formula & symmetry & case & theory & result \\
\hline
Fe6AlGe & P-6m2 & no spin & optB88-vdW & density of states within about 0.2 eV of the Fermi level 2.397 states/eV per atom \\
Hf$_2$TaVGe$_2$ & No. 71 & - & DFT-r2SCAN & density of states within about 0.2 eV of the Fermi level 0.415 states/eV per atom \\
Ta$_3$Pd & No. 65 & - & SCAN & density of states within about 0.2 eV of the Fermi level 0.914 states/eV per atom; mean Fermi velocity 4.229 10⁵ m/s \\
LaOs2Zn2C & P4/mmm & - & DFT-PBEsol & density of states within about 0.2 eV of the Fermi level 0.545 states/eV per atom; shear modulus (Hill average) 103.0 GPa; Young's modulus (Hill average) 259.9 GPa; elastic constant C11 414.1 GPa; elastic constant C12 110.3 GPa; elastic constant C13 95.74 GPa \\
MgPd4Ag4 & I4/mmm & +1.5% biaxial strain in the (110) plane & DFT-PBEsol & density of states within about 0.2 eV of the Fermi level 0.347 states/eV per atom; energy relative to the unstrained cell 2.416 meV/atom; mean in-plane stress, positive in tension 1.573 GPa \\
Si$_2$S$_3$ & No. 162 & - & LDA (VWN) & density of states within about 0.2 eV of the Fermi level 0.365 states/eV per atom \\
V$_3$SnGe$_5$ & No. 5 & - & DFT-PBEsol & density of states within about 0.2 eV of the Fermi level 0.649 states/eV per atom \\
NiPd5Cd2 & I4/mmm & - & DFT (LDA) & density of states within about 0.2 eV of the Fermi level 1.094 states/eV per atom; spin polarisation near the Fermi level -23.35 %; largest spin moment on one atom 0.516 μB \\
Ti$_3$STe$_5$ & No. 156 & biaxial ε$_∥$ = +3%, (0001) plane & LAK & density of states within about 0.2 eV of the Fermi level 0.480 states/eV per atom \\
PdNiGe$_2$ & No. 11 & P = 6 GPa & DFT-PBEsol & density of states within about 0.2 eV of the Fermi level 0.314 states/eV per atom \\
2H-niobium disulfide & - & - & r2SCAN+rVV10 & density of states within about 0.2 eV of the Fermi level 0.881 states/eV per atom \\
AgLaPt$_2$Al$_2$ & No. 164 & lattice parameters set to MgLaPt$_2$Al$_2$ values & DFT-HSE06 & density of states within about 0.2 eV of the Fermi level 0.541 states/eV per atom \\